Ge3Si2C in #156 (ε_biax = -2% in the (10-10) plane) was studied in PET-OMAD-S (machine-learned potential), where its energy relative to the unstrained cell equals 9.186 meV/atom and its mean in-plane stress, positive in tension equals -4.147 GPa.
Within DFT-PBEsol, SrCuS2 in #63 is found to have an energy of formation of -1.16 eV per atom.
Within DFT-PBEsol, CGeSi in P-3m1 is found to have an energy of formation of 1.23 eV per atom.
La6Co2Pd in #162 (P-31m chemical order, 33% hetero-pairs) was studied in DFT-r2SCAN, where its density of states within about 0.4 eV of the Fermi level equals 1.030 states/eV per atom and its energy relative to the P-31m order with 67% unlike pairs equals 14.93 meV/atom.